DFT results

When a two-dimensional crystal of MgSn₂O₃ [C2/m, monoclinic] (N = 2 layers) is calculated with PBE+D3(BJ), the directionally averaged hole effective mass (harmonic mean) is 1.719 m0. We ran SevenNet-l3i5 (machine-learned potential) on ordered Mg₀.₅Cd₀.₂₅Zn₀.₂₅O [P3m1, trigonal] and found that its mean atomic volume is 13.4 Å^3/atom. When a two-dimensional crystal of ordered GeSb₂Se₁.₅Te₂.₅ [Cm, monoclinic] (thickness 1 layer) is calculated with r²SCAN+rVV10, the cleaving energy is 0.36 J/m^2. When La2YLuO6 [Cm] is calculated with DFT-PBE, the mean atomic volume is 14.8 Å^3/atom. We ran DFT (LDA) on the (101) surface of CsMn2P2 [I4/mmm] (7.4 Å film) and found that its electron work function is 3.99 eV. When the (101̄0) surface of ε-TaN [P6̄2m, hexagonal] (slab thickness = 7.5 Å) is calculated with DFT-PBEsol, the average nearest-neighbor distance is 2.078 Å, the geometric slab thickness excluding atomic radii is 5.590 Å and the minimum distance between any two atoms is 2.045 Å. We ran PBE+D3(BJ) on NbMoSe4 [P-3m1] and found that its E_f is -0.75 eV per atom. We ran DFT-PBE on the (101̄1) surface of hexagonal-diamond Ge [P6₃/mmc, hexagonal] (d_slab = 14.0 Å, hydrogen termination) and found that its ionisation energy is 4.35 eV. We ran PBE+D3(BJ) on a two-dimensional crystal of V₂CO₂ [I4̄m2, tetragonal] (N = 3 layers) and found that its cleaving energy is 0.46 J/m^2. We ran MACE-MPA-0 (machine-learned potential) on CuPt [P4/mmm, tetragonal] (remark: doubtful: the cell and its end members may not have kept one structure) and found that its mixing enthalpy (reference states: Pt and Cu, both in space group Fm3̄m) is -137.6 meV/atom. When ordered Si₀.₂₅Ge₀.₇₅O₂ [P3m1, trigonal] is calculated with DFT-PBEsol (remark: doubtful: it includes the strain energy of another functional's geometry), the formation energy referenced to the P63/mmc phases of SiO₂ and GeO₂ is 9.179 meV/atom. We ran MACE-MPA-0 (machine-learned potential) on ScBiAlGaO₆ [R3, rhombohedral] and found that its mean atomic volume is 11.3 Å^3/atom. We ran MS2 on a neutral Ga interstitial in Ga3AlAs4 [Amm2] (32-atom cell, from the pure elements) (remark: doubtful: it includes the strain energy of another functional's geometry) and found that its E_f is 3.41 eV. When In2AlGa5 [Fmmm] is calculated with DFT-PBE, the mean atomic volume is 20.8 Å^3/atom. When LuReNiAl [F4̄3m, cubic] is calculated with DFT-PBE, the mean atomic volume is 16.0 Å^3/atom. When SnO (P4/nmm) is measured, the electron affinity is 3.8 eV (printed film about 4 nm thick, UPS). We ran DFT (LDA) on a two-dimensional crystal of SnO [Pmn2₁, orthorhombic] (N = 2 layers) and found that its CBM depth below vacuum is 3.49 eV. We ran DFT-PBE on a neutral Ga-site vacancy (V(Ga)) (site 1 of 4) in InGa₂N₃ [P3m1, trigonal] (36-atom supercell, referenced to the pure elements) (remark: doubtful) and found that its E_f is 6.56 eV. We ran DFT-PBE on the (100) surface of YAgTe2 [P-421m] (10.4 Å film) (remark: doubtful: it includes the strain energy of another functional's geometry) and found that its surface energy γ is 0.38 J/m^2. When a neutral Y-site vacancy (V(Y)) in YAlO₃ [R32, rhombohedral] (40-atom supercell, referenced to the pure elements) is calculated with r²SCAN+D3(BJ)-ATM (remark: doubtful: it includes the strain energy of another functional's geometry), the E_f is 11.57 eV. We ran DFT-PBEsol on LiLa2FeO6 [R-3] and found that its highest spin magnetic moment among all atomic sites is 2.191 μB. We ran DFT (r2SCAN) on a P substitutional on Te (P(Te)) (site 3 of 3) in a sheet of ordered Sb₂Se₁.₅Te₁.₅ (site fraction 1/6) (remark: doubtful) and found that its electron work function is 5.32 eV. When ordered Na₃BSe₂.₅S₀.₅ [P1, triclinic] is calculated with r²SCAN+D3(BJ), the mean atomic volume is 22.1 Å^3/atom. When the (001) surface of TaP₄ [C2/c, monoclinic] (slab thickness = 5.5 Å) is calculated with DFT-PBEsol, the average nearest-neighbor distance is 2.258 Å, the geometric slab thickness excluding atomic radii is 3.999 Å and the minimum distance between any two atoms is 2.192 Å. We ran DFT (LDA) on the (111) surface of Pt₃Hg [Pm3̄m, cubic] (slab thickness = 11.6 Å) and found that its electronic density of states near the Fermi level (within about 0.2 eV) is 1.034 states/eV per atom. We ran DFT-PBE on a Pb substitutional on In (Pb(In)) (site 2 of 2) in ordered In₀.₄Ga₀.₂Al₀.₄As [Cm, monoclinic] (site fraction 1/6) (remark: doubtful) and found that its net μ_spin per cell is 0.320 μB and its highest spin magnetic moment among all atomic sites is 0.034 μB. We ran DFT-PBE on a neutral Zn-site vacancy (V(Zn)) (site 2 of 3) in Co₂Zn₁₁ [I4̄3m, cubic] (26 atoms per supercell) and found that its electronic density of states near the Fermi level (within about 0.4 eV) is 0.480 states/eV per atom, its spin polarization near the Fermi level is -16.52 %, its net μ_spin per cell is 1.624 μB and its highest spin magnetic moment among all atomic sites is 0.448 μB. We ran HSEsol on a film with its surfaces parallel to the (100) planes of ZnO (approximately 11 Å thick) and found that its ionisation energy is 6.74 eV. When the (010) surface of TaNbWC₃ [Imm2, orthorhombic] (slab thickness = 6.7 Å) is calculated with DFT-PBE, the calculated band gap is 0.00 eV. We ran MACE-MPA-0+D3(BJ) (machine-learned potential) on ordered Sc₀.₅Al₀.₂₅In₀.₂₅N [Pmm2, orthorhombic] and found that its E_f is -1.29 eV per atom. We ran PBE+D3(BJ) on I substituting for Se (next to 3 Hf) in HfZrSe2Te2 [P3m1] (1 in 8) (remark: doubtful) and found that its electronic density of states near the Fermi level (within about 0.4 eV) is 0.279 states/eV per atom. We ran DFT (r2SCAN) on the (110) surface of SrCaPBr [P4/mmm] (6.1 Å film) and found that its calculated minimum direct band gap is 1.299 eV. When the (010) surface of ordered WSi₁.₅Ge₀.₅ [Amm2, orthorhombic] (slab thickness = 9.2 Å) is calculated with DFT-PBE, the average nearest-neighbor distance is 2.541 Å, the geometric slab thickness excluding atomic radii is 7.523 Å and the minimum distance between any two atoms is 2.494 Å.